Calculated properties

* InGaZnO4 (P2/m), Zn on Ga's site next to Zn on Ga's site, Ga and Zn ordered in rows, charge +1, spin 3/2, about Cs symmetry, nucleus: Zn with 5 O at 1.96 to 2.07 Å, part of the defect, 2.0 Å from the atom with the most spin: DD-PBE0 on HSE06 geometries eQV_zz/h (⁶⁷Zn) -25.0 MHz, integrated spin magnetization in the atom's Voronoi volume -0.011 electrons
* ZnO (zinc oxide), pair made of a zinc vacancy and copper substituting for zinc, charge 0, spin 3/2, about C1 symmetry, nucleus: Zn with 4 O at 1.94 to 2.01 Å, 4.57 Å from the atom with the most spin: r2SCAN on HSE06 geometries (remark: another electronic state than HSE06's; sensitive to the k-mesh) eQV_zz/h (⁶⁷Zn) 13.4 MHz, integrated spin magnetization in the atom's Voronoi volume 0.009 electrons
* diamond cubic Si (Fd-3m), Zn on Si's site next to Zn on Si's site, charge +1, spin 1/2, about C2h symmetry, nucleus: Zn with 3 Si at 2.37 to 2.41 Å and 1 Zn at 2.77 Å, part of the defect, 2.37 Å from the atom with the most spin, mean of 2 alike: PBEsol on HSE06 geometries (remark: probably depends on the cell's size; sensitive to the k-mesh) eQV_zz/h (⁶⁷Zn) 46.3 MHz, integrated spin magnetization in the atom's Voronoi volume 0.045 electrons